According to DFT (r2SCAN), Ca2FeNi16 in R3m has a largest atomic moment of 3.15 μB, a magnetisation of 0.62 T, a size of the spin polarisation at Fermi level of 68 % and a lead of parallel spins over the best other order of 22 meV per magnetic atom.

According to DFT (r2SCAN), HfTi4N4 in I4/m, tetragonal has a bulk modulus of 246 GPa.

At the DFT (r2SCAN) level, Gd3CoGe2 in Pnma, orthorhombic shows a density of 8.16 g/cm³, an energy above competing phases of 9 meV/atom, a cohesive energy of 4.83 eV/atom and a states at Fermi level of 0.40 per eV per atom.

At the r²SCAN+rVV10 level, the (31-1) surface of Ga3SbTe3 in Cm shows a surface energy of 0.5 J/m².